Computed values

compound & symmetry & method & G [GPa] & Young's modulus of elasticity [GPa] \\
\hline
orthorhombic MgMo2O5 & Cmcm & r2SCAN+U & 60 & 160 \\
rhombohedral indium(II) sulfide & R-3m & r2SCAN+rVV10 & 17 & 43 \\
monoclinic As2TeO8 & Cc & r2SCAN+rVV10 & 83 & 202 \\
trigonal Bi2Te & P-3m1 & r2SCAN+rVV10 & 11 & 30 \\
orthorhombic ThVO4Br & Cmcm & r2SCAN+rVV10 & 30 & 82 \\
monoclinic FeV2O6 & P2_1/c & r2SCAN+U & 26 & 65 \\
trigonal Pd2HfS6 & P-3m1 & r2SCAN+rVV10 & 28 & 70 \\
orthorhombic sodium cuprate(III) & Pmmn & r2SCAN+U & 40 & 101 \\
orthorhombic Hf3ZrNb2Al2 & Pmmm & r2SCAN meta-GGA & 58 & 151 \\
tetragonal LaCu2Ga8 & I4/mmm & r2SCAN meta-GGA & 39 & 101 \\
trigonal Li5Ni2Si2 & P-3m1 & r2SCAN meta-GGA & 40 & 94 \\
AgInSiSe4 & I-4 & r2SCAN+rVV10 & 16 & 43 \\
KNaSb2Se4 & P1 & r2SCAN+rVV10 & 7 & 19 \\
orthorhombic Fe2B5C7 & Amm2 & DFT (PBEsol) & 174 & 423 \\
rhombohedral LaScPd2Bi2 & R3m & r2SCAN meta-GGA & 35 & 93 \\
tetragonal NaAgI2 & P4/mmm & r2SCAN+rVV10 & 12 & 33 \\